First-principles data

HSE06 with r2SCAN's spin-orbit shift run on Bi2Te2S on MoTeS finished: computed energy gap of the bottom layer = 1.49 eV
r2SCAN+rVV10 with HSE06 band edges run on PrNbO4(22-1)/Ge(111) heterostructure (remark: 4f levels left out) finished: E_v(film) - E_v(substrate) = -4.33 eV, E_c(film) - E_c(substrate) = 0.236 eV
r2SCAN with HSE06 band edges run on a-SiO2 with a Ru3Ga overlayer (remark: a learned potential made the glass; doubtful) finished: p-type Schottky barrier = 4.65 eV
r2SCAN+rVV10 run on CsF(110) deposited on Lu2O3(110) finished: work of separation per unit area = 0.960 J m-2, shortest film–substrate distance = 2.10 Å, interface dipole = -1.66 eV